Calculations on Sb2 cluster adsorbed on clean NiAl(110) (lowest-energy structure lying parallel to the surface) with r2SCAN+rVV10 yield a minimum intra-cluster Sb-Sb bond length of 3.11 angstrom, a d_min(Ni_surf) of 2.54 angstrom, a Σq_Bader over the cluster atoms of -0.78 e, a cluster net spin magnetic moment from Hirshfeld analysis of 0.0 μ_B and a cluster adhesion energy referenced to the unrelaxed gas-phase cluster in its supported shape (positive means bound) of 5.83 eV.